formula & space group & case & functional & remark & result \\
\hline
HfW$_3$S$_4$O$_4$ & Cmmm & with the lattice vectors of HfTi$_3$S$_4$O$_4$ & DFT-LDA & - & density of states within about 0.4 eV of the Fermi level 0.462 states/eV per atom \\
InGaAlSb$_3$ & P3m1 & - & optB88-vdW & - & volume 32.6 Å³ per atom \\
Sb$_2$SeTe$_2$ & - & atomically thin sheet, uniaxial strain ε$_{xx}$ = +1%, x ∥ shortest lattice vector & HSE06@PBE & - & electron affinity 4.29 eV \\
Cs$_2$AuScI$_6$ & P4/mmm & with the lattice vectors of Cs$_2$AuAlI$_6$ & GGA-PBE & doubtful: the k-mesh, or the interpolation on it, may be too coarse & density of states within about 0.2 eV of the Fermi level 0.121 states/eV per atom \\